Calculated properties

Al2GaInSc2N6 (#38) by PBE (remark: doubtful: the cell and its end members may not have kept one structure) -> energy of mixing from ScInAlN3 and ScGaAlN3 in the I4mm structure 15.18 meV/atom